InZn2Sc2 (space group Cmmm, no. 65)
functional: r2SCAN
hyperbolic bandwidth: 0.00 eV
average interband ε₂ between 800 and 2500 nm: 23

ScCoF5 (space group C2/c, no. 15)
functional: r²SCAN+U
Bader partial charge averaged over Co sites: 1.59 e
Bader partial charge averaged over Sc sites: 2.27 e
Bader partial charge averaged over F sites: -0.77 e